{"formula": "Ni2AgCu5", "sg": "Pmm2", "case": "(110) surface, 8.3 Å film", "xc": "r2SCAN+rVV10", "density of states within about 0.2 eV of the Fermi level [states/eV per atom]": 0.542}